Simulation summary

theta-Al$_2$O$_3$ (space group C2/m, monoclinic), (F$_{\mathrm{O}}$ + H$_{\mathrm{i}}$) complex, charge +1, spin 1/2, on the O site with 3 Al at a mean 1.83 Å, about C1 symmetry, nucleus: O with 1 H at 1.44 Å and 3 Al at 1.79 to 1.94 Å, 1.44 Å from the atom with the most spin
functional: r²SCAN on HSE06 geometries
remark: this charge is never the stable one
¹⁷O nuclear quadrupole coupling e²Qq/h: 1.05 MHz
Voronoi atomic spin population ρ: 0.224 electrons